Computed values

An N atom (bonded to 2 C and Mo) of intact adsorbed Mo(NtBu)2(NMe2)2 on a-SiO$_2$ with F coverage of 4.1 nm⁻² (coverage = 0.69/nm2) was studied in HSE06 ΔSCF on r2SCAN+rVV10 geometries (remark: not checked against measurements; one small patch, and a learned potential made the glass; the surface is metastable, as it has a lower form), where its N 1s core-level BE shift referenced to N bonded to 2 C and Mo in the isolated Mo(NtBu)2(NMe2)2 precursor equals 0.87 eV.